- Cs2SeCl6 (space group Fm-3m): LDA hole mass (harmonic mean over directions) 2.259 m_e